Computed values

HfZrO4 (Pc), Al on Zr's site next to Y on Zr's site, an ordered alloy | PBE0 | binding energy Eb for (Al_{Zr}–Y_{Zr})^{0} formed from Al_{Zr}^{0} + Y_{Zr}^{0} (energy released on pairing): 1.28 eV | binding energy Eb for (Al_{Zr}–Y_{Zr})^{2-} formed from Al_{Zr}^{-} + Y_{Zr}^{-} (energy released on pairing): -0.04 eV
LiSr3IrO6(001) surface (C2/c), top layer Sr, then O, from the bulk band edges | DFT (r2SCAN) | E_vac − E_CBM: 2.2 eV